| formula | space group | case | method | result |
|---|---|---|---|---|
| intermetallic CuCo₂Sn₂ | Pmma | - | HSE06 | density of electronic states g(E) within roughly 0.4 eV on either side of the Fermi level 0.195 states/eV per atom; spin polarization ratio near the Fermi energy 21.09 %; largest atomic spin magnetic moment 1.635 μB |
| VS2 | Cmce | - | rev-vdW-DF2 | density of electronic states g(E) within roughly 0.4 eV on either side of the Fermi level 0.577 states/eV per atom; spin polarization ratio near the Fermi energy -18.00 %; largest atomic spin magnetic moment 0.650 μB |
| HfRh₄Zn₂Si (hafnium rhodium zinc silicide) | P4/mmm | Si-site As, 1/4 substitution | optPBE-vdW | density of electronic states g(E) within roughly 0.4 eV on either side of the Fermi level 0.276 states/eV per atom |
| Heusler FeCo₂Ge | - | Fe-site In, 1/8 substitution | PBEsol | density of electronic states g(E) within roughly 0.4 eV on either side of the Fermi level 1.003 states/eV per atom; spin polarization ratio near the Fermi energy -61.84 %; total spin moment ms of the cell 40.34 μB; largest atomic spin magnetic moment 2.865 μB |